orthorhombic perovskite CaVO3: calculated and measured properties

Debye temperature
- lab: 368 K
- calculated, GGA-PBEsol: 750.6 K
- calculated, r²SCAN+U: 725 K
- calculated, r²SCAN: 766 K
- calculated, PET-OMAD-S (machine-learned potential): 719.1 K

Density
- lab: 4.291 g/cm³ (perovskite type, X-ray cell volume)
- calculated, r²SCAN: 4.33 g/cm³
- calculated, HSE: 4.31 g/cm³
- calculated, GGA-PBEsol: 4.42 g/cm³
- calculated, r²SCAN+U+rVV10: 4.32 g/cm³
- calculated, r²SCAN+U: 4.29 g/cm³